Simulation summary

crystal, space group, functional, spectral reflectance R(λ) at 450 nm [%], spectral reflectance R(λ) at 550 nm [%], spectral reflectance R(λ) at 633 nm [%], spectral reflectance R(λ) at 650 nm [%]
Zr2Au3Zn3, R3m, r²SCAN, 48, 48, 49, 50